orthorhombic Sr5Ag2O8 in Immm, no. 71 was studied in r²SCAN, where its formation energy equals -2.09 eV per atom.
Within r²SCAN, BaWN3 in P21/c is found to have a formation energy of -0.79 eV per atom.
Within r²SCAN, orthorhombic SmMg2Ga4 in Immm, no. 71 is found to have a formation energy of -0.44 eV per atom.
Within HSE06, monoclinic ordered AgInSe0.5S1.5 in C2, no. 5 is found to have a formation energy of -0.56 eV per atom.
tetragonal Pb4InTe5 in I4/mmm, no. 139 was studied in r²SCAN+rVV10, where its formation energy equals -0.45 eV per atom.
rhombohedral Ca2Ni5Cu12 in R-3m, no. 166 was studied in r²SCAN, where its formation energy equals -0.06 eV per atom.
orthorhombic Cs2Se3 in Cmc2_1, no. 36 was studied in r²SCAN+rVV10, where its formation energy equals -1.01 eV per atom.
Within r²SCAN, orthorhombic Sr7Pb3N2 in Cmmm, no. 65 is found to have a formation energy of -0.79 eV per atom.